Calculated properties

HSE06-D3(BJ)//r²SCAN+rVV10 gives the reaction O-Al(iBu)2* + H2O → O-Al(iBu)(OH)* + isobutane (co-reactant's ligand exchange; following O-H* + Al(iBu)3 → O-Al(iBu)2* + isobutane; the grafted Al is bonded to one O and one OH of the surface) on α-cristobalite SiO2(101) surface with 4.9 single silanol groups/nm² (simulation box cross-sectional area: 1.63 nm2) a calculated gap of the thin slab with its surface states (before the step) of 5.10 eV, a highest occupied level of the slab (before the step, relative to vacuum) of -6.52 eV, a lowest unoccupied level of the slab (before the step, relative to vacuum) of -1.42 eV, a calculated gap of the thin slab with its surface states (at the transition state) of 5.86 eV, a calculated gap of the thin slab with its surface states (after the step, with any gaseous product gone) of 6.35 eV and a highest occupied level of the slab (after the step, with any gaseous product gone, relative to vacuum) of -7.67 eV.